{"formula": "Nb₂B₂C", "sg": "#166", "case": "element: C, hole: whole", "xc": "r2SCAN, with a whole hole", "C K-edge E0 (first inflection, FCH) [eV]": 282.5, "position of the lowest-energy peak in the carbon K-edge X-ray absorption spectrum calculated with a full 1s core hole [eV]": 285.2, "C K-edge XANES first-peak cross section (full core hole) [Mb]": 2.267, "energy of the strongest C K-edge peak (full core hole) [eV]": 285.2}